DFT results

[scalar-relativistic LDA] isolated neutral Cl–Se diatomic system, lowest-energy state found, with respect to the isolated atoms (remark: not checked against measurements): interaction energy at a separation of 0.2 Å = 10733.1 eV, interaction energy at a separation of 0.25 Å = 6580.3 eV, interaction energy at a separation of 0.3 Å = 4260.6 eV, interaction energy at a separation of 0.35 Å = 2908.7 eV, interaction energy at a separation of 0.4 Å = 2080.8 eV, interaction energy at a separation of 0.45 Å = 1535.4 eV
[scalar-relativistic ωB97M-V] an isolated pair of neutral Zr and Xe atoms, lowest electronic state found, relative to the separate atoms (remark: not checked against measurements): interaction energy at a separation of 1.4 Å = 65.89 eV, interaction energy at a separation of 1.5 Å = 46.00 eV, interaction energy at a separation of 1.6 Å = 32.30 eV, interaction energy at a separation of 1.8 Å = 16.10 eV, interaction energy at a separation of 2 Å = 7.892 eV, interaction energy at a separation of 2.2 Å = 3.829 eV
[scalar-relativistic r2SCAN] isolated neutral Ne–Co diatomic system, lowest-energy state found, with respect to the isolated atoms (remark: not checked against measurements; r2SCAN's free Co atom has a configuration that isn't the lowest in CCSD(T)): interaction energy at a separation of 1.3 Å = 9.721 eV, interaction energy at a separation of 1.4 Å = 6.034 eV, interaction energy at a separation of 1.5 Å = 3.822 eV, interaction energy at a separation of 1.6 Å = 2.359 eV, interaction energy at a separation of 1.8 Å = 0.940 eV, interaction energy at a separation of 2 Å = 0.404 eV
[scalar-relativistic PBE0] isolated neutral Xe–Lu diatomic system, lowest-energy state found, with respect to the isolated atoms (remark: not checked against measurements): interaction energy at a separation of 0.4 Å = 8298.9 eV, interaction energy at a separation of 0.45 Å = 5707.9 eV, interaction energy at a separation of 0.5 Å = 4056.0 eV, interaction energy at a separation of 0.6 Å = 2202.8 eV, interaction energy at a separation of 0.7 Å = 1256.5 eV, interaction energy at a separation of 0.8 Å = 744.2 eV
[scalar-relativistic PBE0] an isolated pair of neutral Si and P atoms, lowest electronic state found, relative to the separate atoms (remark: not checked against measurements): interaction energy at a separation of 0.9 Å = 83.42 eV, interaction energy at a separation of 1 Å = 56.50 eV, interaction energy at a separation of 1.1 Å = 37.87 eV, interaction energy at a separation of 1.2 Å = 24.31 eV, interaction energy at a separation of 1.3 Å = 14.44 eV, interaction energy at a separation of 1.4 Å = 7.495 eV
[scalar-relativistic r2SCAN] an isolated pair of neutral Ag and Re atoms, lowest electronic state found, relative to the separate atoms (remark: not checked against measurements; lacks spin-orbit coupling, which matters here): interaction energy at a separation of 1.8 Å = 7.032 eV, interaction energy at a separation of 2 Å = 1.919 eV, interaction energy at a separation of 2.2 Å = -0.231 eV, interaction energy at a separation of 2.4 Å = -1.036 eV
[scalar-relativistic LDA] isolated neutral Sr–Tl diatomic system, lowest-energy state found, with respect to the isolated atoms (remark: not checked against measurements; lacks spin-orbit coupling, which matters here): interaction energy at a separation of 3 Å = -0.755 eV
[scalar-relativistic CCSD(T)] isolated neutral Cd–Cs diatomic system, lowest-energy state found, with respect to the isolated atoms (remark: not checked against measurements): interaction energy at a separation of 0.45 Å = 4844.2 eV, interaction energy at a separation of 0.5 Å = 3586.6 eV, interaction energy at a separation of 0.6 Å = 2025.2 eV, interaction energy at a separation of 0.7 Å = 1190.9 eV, interaction energy at a separation of 0.8 Å = 751.3 eV, interaction energy at a separation of 0.9 Å = 478.8 eV
[scalar-relativistic PBE0] isolated neutral Cr–Au diatomic system, lowest-energy state found, with respect to the isolated atoms (remark: not checked against measurements): interaction energy at a separation of 1.3 Å = 41.55 eV, interaction energy at a separation of 1.4 Å = 27.04 eV, interaction energy at a separation of 1.5 Å = 17.02 eV, interaction energy at a separation of 1.6 Å = 10.43 eV, interaction energy at a separation of 1.8 Å = 3.126 eV, interaction energy at a separation of 2 Å = -0.136 eV
[scalar-relativistic ωB97M-V] an isolated pair of neutral Ba and Pb atoms, lowest electronic state found, relative to the separate atoms (remark: not checked against measurements; lacks spin-orbit coupling, which matters here): interaction energy at a separation of 2 Å = 8.975 eV, interaction energy at a separation of 2.2 Å = 3.830 eV, interaction energy at a separation of 2.4 Å = 1.363 eV, interaction energy at a separation of 2.6 Å = 0.316 eV, interaction energy at a separation of 2.8 Å = -0.459 eV
[scalar-relativistic PBE0] isolated neutral C–K diatomic system, lowest-energy state found, with respect to the isolated atoms (remark: not checked against measurements): interaction energy at a separation of 0.1 Å = 8557.6 eV, interaction energy at a separation of 0.125 Å = 6023.2 eV, interaction energy at a separation of 0.15 Å = 4463.2 eV, interaction energy at a separation of 0.2 Å = 2681.2 eV, interaction energy at a separation of 0.25 Å = 1713.1 eV, interaction energy at a separation of 0.3 Å = 1140.7 eV
[scalar-relativistic CCSD(T)] isolated neutral V–Pd diatomic system, lowest-energy state found, with respect to the isolated atoms (remark: not checked against measurements; less sure, as one determinant describes the pair poorly): interaction energy at a separation of 1.8 Å = -0.150 eV, interaction energy at a separation of 2 Å = -1.741 eV
[scalar-relativistic ωB97M-V] isolated neutral K–Ba diatomic system, lowest-energy state found, with respect to the isolated atoms (remark: not checked against measurements): interaction energy at a separation of 2 Å = 8.366 eV, interaction energy at a separation of 2.2 Å = 4.830 eV, interaction energy at a separation of 2.4 Å = 2.944 eV, interaction energy at a separation of 2.6 Å = 1.927 eV, interaction energy at a separation of 2.8 Å = 1.345 eV, interaction energy at a separation of 3 Å = 0.981 eV
[scalar-relativistic r2SCAN] isolated neutral V–Hg diatomic system, lowest-energy state found, with respect to the isolated atoms (remark: not checked against measurements): interaction energy at a separation of 0.3 Å = 10236.8 eV, interaction energy at a separation of 0.35 Å = 6834.9 eV, interaction energy at a separation of 0.4 Å = 4668.1 eV, interaction energy at a separation of 0.45 Å = 3286.9 eV, interaction energy at a separation of 0.5 Å = 2383.5 eV, interaction energy at a separation of 0.6 Å = 1321.6 eV
[scalar-relativistic r2SCAN] isolated neutral Ta–Tl diatomic system, lowest-energy state found, with respect to the isolated atoms (remark: not checked against measurements; lacks spin-orbit coupling, which matters here): interaction energy at a separation of 2 Å = 4.201 eV, interaction energy at a separation of 2.2 Å = 0.661 eV, interaction energy at a separation of 2.4 Å = -0.886 eV, interaction energy at a separation of 2.6 Å = -1.581 eV
[scalar-relativistic Hartree-Fock] isolated neutral O–Co diatomic system, lowest-energy state found, with respect to the isolated atoms (remark: not checked against measurements): interaction energy at a separation of 0.9 Å = 42.39 eV, interaction energy at a separation of 1 Å = 25.85 eV, interaction energy at a separation of 1.1 Å = 15.49 eV, interaction energy at a separation of 1.2 Å = 9.207 eV, interaction energy at a separation of 1.3 Å = 4.932 eV, interaction energy at a separation of 1.4 Å = 2.521 eV
[scalar-relativistic CCSD(T)] isolated neutral C–Pb diatomic system, lowest-energy state found, with respect to the isolated atoms (remark: not checked against measurements; lacks spin-orbit coupling, which matters here): interaction energy at a separation of 1.4 Å = 7.044 eV, interaction energy at a separation of 1.5 Å = 3.065 eV, interaction energy at a separation of 1.6 Å = 0.609 eV, interaction energy at a separation of 1.8 Å = -1.715 eV, interaction energy at a separation of 2 Å = -2.622 eV
[scalar-relativistic r2SCAN] isolated neutral Ge–Au diatomic system, lowest-energy state found, with respect to the isolated atoms (remark: not checked against measurements): interaction energy at a separation of 0.8 Å = 527.0 eV, interaction energy at a separation of 0.9 Å = 325.2 eV, interaction energy at a separation of 1 Å = 203.8 eV, interaction energy at a separation of 1.1 Å = 127.0 eV, interaction energy at a separation of 1.2 Å = 79.01 eV, interaction energy at a separation of 1.3 Å = 48.50 eV
[scalar-relativistic PBE0] isolated neutral Cs–Os diatomic system, lowest-energy state found, with respect to the isolated atoms (remark: not checked against measurements): interaction energy at a separation of 0.9 Å = 520.5 eV, interaction energy at a separation of 1 Å = 329.7 eV, interaction energy at a separation of 1.1 Å = 210.5 eV
[scalar-relativistic ωB97M-V] isolated neutral N–Cr diatomic system, lowest-energy state found, with respect to the isolated atoms (remark: not checked against measurements): interaction energy at a separation of 0.35 Å = 1000.9 eV, interaction energy at a separation of 0.4 Å = 721.8 eV, interaction energy at a separation of 0.45 Å = 528.7 eV, interaction energy at a separation of 0.5 Å = 386.2 eV, interaction energy at a separation of 0.6 Å = 205.6 eV, interaction energy at a separation of 0.7 Å = 108.5 eV
[scalar-relativistic ωB97M-V] isolated neutral F–I diatomic system, lowest-energy state found, with respect to the isolated atoms (remark: not checked against measurements): interaction energy at a separation of 1.1 Å = 43.61 eV, interaction energy at a separation of 1.2 Å = 24.28 eV, interaction energy at a separation of 1.3 Å = 12.59 eV, interaction energy at a separation of 1.4 Å = 5.578 eV, interaction energy at a separation of 1.5 Å = 1.437 eV, interaction energy at a separation of 1.6 Å = -0.936 eV
[scalar-relativistic ωB97M-V] an isolated pair of neutral Cu and Ba atoms, lowest electronic state found, relative to the separate atoms (remark: not checked against measurements): interaction energy at a separation of 0.3 Å = 9643.7 eV, interaction energy at a separation of 0.35 Å = 6490.2 eV, interaction energy at a separation of 0.4 Å = 4550.0 eV, interaction energy at a separation of 0.45 Å = 3197.2 eV, interaction energy at a separation of 0.5 Å = 2286.6 eV, interaction energy at a separation of 0.6 Å = 1261.7 eV
[scalar-relativistic CCSD(T)] isolated neutral O–Ag diatomic system, lowest-energy state found, with respect to the isolated atoms (remark: not checked against measurements): interaction energy at a separation of 0.2 Å = 7136.7 eV, interaction energy at a separation of 0.25 Å = 4427.7 eV, interaction energy at a separation of 0.3 Å = 2886.1 eV, interaction energy at a separation of 0.35 Å = 1975.7 eV, interaction energy at a separation of 0.4 Å = 1411.1 eV, interaction energy at a separation of 0.45 Å = 1033.8 eV
[scalar-relativistic CCSD(T)] isolated neutral Mg–Ar diatomic system, lowest-energy state found, with respect to the isolated atoms (remark: not checked against measurements): interaction energy at a separation of 0.9 Å = 94.51 eV, interaction energy at a separation of 1 Å = 67.78 eV, interaction energy at a separation of 1.1 Å = 48.41 eV, interaction energy at a separation of 1.2 Å = 33.90 eV, interaction energy at a separation of 1.3 Å = 23.38 eV, interaction energy at a separation of 1.4 Å = 16.04 eV